First-principles data

strontium cerium oxide (112̄0) surface in P3m1, 3.9 Å slab
functional: SCAN
remark: doubtful: it includes the strain energy of another functional's geometry
surface energy per unit area: 0.86 J/m²

HfZrSi₂ (100) surface in Pmn2₁, 7.5 Å slab
functional: PBE
remark: doubtful: it includes the strain energy of another functional's geometry
surface energy per unit area: 1.82 J/m²

Ag₂CuSn (010) surface in P2₁/m, 6.9 Å slab
functional: SevenNet-0 (machine-learned potential)
surface energy per unit area: 0.65 J/m²

WMoSi₄ (100) surface in Cmmm, 9.1 Å slab
functional: PBE
surface energy per unit area: 2.21 J/m²